YSc2N3 (space group Immm), (010) surface, 6.9 Å film by LDA (remark: doubtful: it includes the strain energy of another functional's geometry) → surface energy 1.46 J/m2
SiC (silicon carbide) (space group P6_3/mmc, no. 194), (10-10) slab, 12.4 Å thick film by PBEsol → density of states within about 0.2 eV of the Fermi level 0.351 states/eV per atom
AlNO4(100) slab (space group P2_1, no. 4), 7.8 Å thick film by PBE0@PBE → calculated band gap 5.02 eV
MgZn2O3 (space group Cm, no. 8), substitutional lanthanum impurity at the magnesium site (site 1 of 2), 1 out of 6 by r2SCAN (remark: doubtful: it includes the strain energy of another functional's geometry) → substitution energy 0.26 eV